rev-vdW-DF2 gives an adlayer of SiH on Si-terminated NbSi2(10-12) (1.53 nm² cell) (remark: not checked against measurements; the surface itself rearranges; at best metastable in rev-vdW-DF2) an average formation energy per adsorbate at a coverage of 15.0 nm⁻², relative to gas-phase SiH4 and H2 of -0.09 eV.
rev-vdW-DF2 gives the dissociation of adsorbed CNH into adsorbed CN and H on W(110) a TS N···H distance (bond cleavage) of 1.34 Å, a ν‡ (magnitude of the imaginary frequency, fixed slab) of 1236 cm⁻¹, a net Bader charge of the adsorbate at the transition state of -1.24 e and a ZPVE correction to the forward barrier height of -0.17 eV.